LAK run on Ti2Ni5Pd (space group C222, #21) (remark: doubtful: it includes the strain energy of another functional's geometry) finished: ΔE_mix vs. I4/mmm TiPd3 and I4/mmm TiNi3 = 35.36 meV/atom